Calculated properties

ordered Hf₀.₄Ti₀.₆N (#166); RPBE; average DOS within approximately ±0.2 eV of the Fermi level: 0.415 states/eV per atom
C1 Ge3 Si4 (#38), uniaxial strain ∥ [010]: -0.8%; PBEsol (remark: doubtful); average DOS within approximately ±0.2 eV of the Fermi level: 0.134 states/eV per atom
Ta-Mo compound Ta₆Mo (#12), uniaxial strain ∥ [010]: +3%; r2SCAN; average DOS within approximately ±0.2 eV of the Fermi level: 1.079 states/eV per atom; E_strained − E_unstrained: 7.694 meV atom⁻¹; applied uniaxial stress (σ > 0 for tension): 4.940 GPa
ordered Hf₀.₂₅Zr₀.₅Ti₀.₂₅Si (#6), +3% (001) biaxial strain, out-of-plane dimension fixed; WC; average DOS within approximately ±0.2 eV of the Fermi level: 0.296 states/eV per atom